DFT results

Crystal	Space group	Case	Method	Remark	Result
ordered Mg0.4Zn0.6S0.2Se0.8	R3m, #160	+1.6% biaxial strain in the (10-10) plane, other dimensions held	r²SCAN	-	computed direct gap Eg,dir 1.984 eV
LaAgGa6	P4/mmm, #123	-	HSE03	-	computed VBM–CBM gap 0.0 eV
MgCdCu2	Fm-3m	-	LDA	-	mean atomic volume 15 Å3/atom
Hf3Ir2Cu	P4/mmm	-	SevenNet-l3i5 (machine-learned potential)	doubtful: it relaxed to a cell whose proportions differ from the given one's by over 8%	formation energy -0.7 eV/atom